beta-gallium oxide (C2/m, No. 12), uniaxial strain ∥ [010]: +2% by r2SCAN → strain-induced change in total energy 3.530 meV/atom, uniaxial stress (tension positive) 5.320 GPa
ordered Sn₀.₂₅Si₀.₁₂₅Ge₀.₆₂₅ (Cm, No. 8), +2% equibiaxial strain in (001) by PBEsol → strain-induced change in total energy 6.955 meV/atom, average in-plane stress (tensile positive) 2.205 GPa
Mg2CdHg4S7 (R3m), +0.5% biaxial strain in the (0001) plane by r2SCAN → strain-induced change in total energy 0.385 meV/atom, average in-plane stress (tensile positive) 0.488 GPa
Ag2 Hg1 S3 Se1 Sn1 (Cm, No. 8), uniaxial ε_[010] = +2%, ε⊥ = 0 by BEEF-vdW → strain-induced change in total energy 1.897 meV/atom, uniaxial stress (tension positive) 1.155 GPa
B3 beryllium telluride, +2.25% shear, axes [110] and [001] by PBEsol → strain-induced change in total energy 1.758 meV/atom, τ 1.137 GPa
Mg2 P2 Sr1 (P-3m1, No. 164), uniaxial strain ∥ [0001]: +1.6% by r2SCAN → strain-induced change in total energy 1.773 meV/atom, uniaxial stress (tension positive) 1.576 GPa
InVO4 (Cmcm), -0.75% biaxial strain in the (100) plane by r2SCAN → strain-induced change in total energy 0.572 meV/atom, average in-plane stress (tensile positive) -0.907 GPa
c-boron phosphide, uniaxial strain ∥ [001]: -1.6% by optB88-vdW → strain-induced change in total energy 2.979 meV/atom, uniaxial stress (tension positive) -4.934 GPa
ordered In₀.₅Al₀.₅Sb₀.₂₅As₀.₇₅ (P-4m2, No. 115), uniaxial strain ∥ [001]: -0.75% by r2SCAN+SOC → strain-induced change in total energy 0.273 meV/atom, uniaxial stress (tension positive) -0.425 GPa
H1 S1 Y1 (P-6m2, No. 187), +1.6% equibiaxial strain in (11-20) by r2SCAN → strain-induced change in total energy 4.955 meV/atom, average in-plane stress (tensile positive) 3.322 GPa
delafossite ScCuO₂ (R-3m, No. 166), uniaxial ε_[0001] = -3.6%, ε⊥ = 0 by PBEsol → strain-induced change in total energy 21.70 meV/atom, uniaxial stress (tension positive) -15.27 GPa
Mg1 Mo1 N2 (P6₃/mmc, No. 194), +3% equibiaxial strain in (0001) by PBEsol → strain-induced change in total energy 34.14 meV/atom, average in-plane stress (tensile positive) 18.61 GPa